Simulation summary

At the r2SCAN+rVV10 level, the ligand transfer F* + SiHCl(CH3)2 → Cl* + SiHF(CH3)2, which hands Cl to a top Si atom (originally bonded to 3 N and 1 F) on F/NH-terminated β-Si₃N₄(0001) (6.0 F/nm², 6.0 NH/nm²) (surface unit cell of 1.50 nm²) shows a Bader charge of the reacting F atom at the transition state of -0.94 e and a Bader charge of the reacting Cl atom at the transition state of -0.74 e.

At the r2SCAN+rVV10 level, the ligand transfer F* + Si(CH3)4 → CH3* + SiF(CH3)3, which hands CH3 to a top Hf atom (originally bonded to 6 F) on HfOF₂ in amorphous form (surface unit cell of 1.39 nm²) (remark: one site of one small amorphous model) shows a Bader charge of the reacting F atom at the transition state of -0.81 e, a Bader charge of the reacting Hf atom at the transition state of 2.83 e, a Bader charge of the reacting Si atom at the transition state of 2.90 e and a Bader charge of the reacting C atom at the transition state of -0.59 e.